Q: What does PET-OMat-S (machine-learned potential) give for trigonal Ru3Co6Cu5 (P3m1, trigonal)?
A: The elastic stiffness coefficient c44 is 65.30 GPa.

Task: estimate the PET-OMat-S (machine-learned potential) result for trigonal ZrTaN2 (P-3m1, trigonal).
Answer: elastic stiffness coefficient c44 147.4 GPa

Q: What does SevenNet-0 (machine-learned potential) give for tetragonal CrNi4 (I4/m, tetragonal)?
A: The elastic stiffness coefficient c44 is 105.9 GPa.

Task: estimate the MACE-MPA-0 (machine-learned potential) result for BaAl2HfO6 (P4/mmm).
Answer: elastic stiffness coefficient c44 94.04 GPa, Poisson's ratio (Voigt–Reuss–Hill average) 0.286, speed of sound (longitudinal, polycrystalline) 6.481 km/s, aggregate shear-wave velocity V_S 3.549 km/s and θ_D from the mean sound velocity 532.2 K

Q: What does PET-OMAD-S (machine-learned potential) give for trigonal Cd2ZnSeTe2 (P3m1, trigonal)?
A: The elastic stiffness coefficient c44 is 14.39 GPa.

Task: estimate the SevenNet-l3i5 (machine-learned potential) result for HgZnSe2 (P3m1).
Answer: elastic stiffness coefficient c44 14.05 GPa, Poisson's ratio (Voigt–Reuss–Hill average) 0.349, speed of sound (longitudinal, polycrystalline) 3.245 km/s, aggregate shear-wave velocity V_S 1.561 km/s and θ_D from the mean sound velocity 173.9 K

Q: What does DFT-PBEsol give for LiPtIn2 (Fm-3m)?
A: The elastic stiffness coefficient c44 is 63.20 GPa, the Poisson's ratio (Voigt–Reuss–Hill average) is 0.342, the speed of sound (longitudinal, polycrystalline) is 3.767 km/s, the aggregate shear-wave velocity V_S is 1.847 km/s and the θ_D from the mean sound velocity is 239.2 K.

Task: estimate the DFT-PBE result for B2 W0.5Mo0.5.
Answer: elastic stiffness coefficient c44 122.5 GPa, Poisson's ratio (Voigt–Reuss–Hill average) 0.294, speed of sound (longitudinal, polycrystalline) 5.654 km/s, aggregate shear-wave velocity V_S 3.054 km/s and θ_D from the mean sound velocity 403.0 K

Q: What does PET-OMAD-S (machine-learned potential) give for trigonal Hg3STe2 (P3m1, trigonal)?
A: The elastic stiffness coefficient c44 is 10.44 GPa, the Poisson's ratio (Voigt–Reuss–Hill average) is 0.367, the speed of sound (longitudinal, polycrystalline) is 2.787 km/s, the aggregate shear-wave velocity V_S is 1.276 km/s and the θ_D from the mean sound velocity is 135.6 K.

Task: estimate the PET-OMAD-S (machine-learned potential) result for hexagonal Mg2PtLi (P63/mmc, hexagonal).
Answer: elastic stiffness coefficient c44 23.59 GPa

Task: estimate the PET-OMat-S (machine-learned potential) result for Rb6PAs (P-6m2).
Answer: elastic stiffness coefficient c44 4.02 GPa

Task: estimate the MACE-MPA-0 (machine-learned potential) result for AgCu2Al (R3m).
Answer: elastic stiffness coefficient c44 33.56 GPa, Poisson's ratio (Voigt–Reuss–Hill average) 0.340, speed of sound (longitudinal, polycrystalline) 4.454 km/s, aggregate shear-wave velocity V_S 2.192 km/s and θ_D from the mean sound velocity 300.7 K